DFT results

- clean Co(0001) vs. methylated amorphous SiO2 as a proxy for SiOCH, with Si-CH3 and OH densities of 2.8 and 1.4 nm⁻², initial uptake of bis(ethylcyclopentadienyl)ruthenium after the inhibitor acetylacetone (enol) (100 Pa; a layer with a one-molecule gap in each cell wherever it stays), p_precursor = 10 Pa: transition-state theory on optB88-vdW//r2SCAN+rVV10 (no better than guessing on published processes) (remark: r2SCAN+rVV10 missed its lab check on sticking probabilities; first steps on ideal surfaces, not a film's selectivity; one patch of a glass that a learned potential made; the limits are for a further step that takes 1 s or no time; the slab may have a lower form; this approach missed its lab check on selectivity; uptake on Co(0001) may be too high; uptake on SiOCH may be too high) lower limit of log10 r_uptake(Co(0001)) − log10 r_uptake(SiOCH) at 150 °C 14.1, upper limit of the log10 uptake-rate ratio Co(0001)/SiOCH at 150 °C 17.8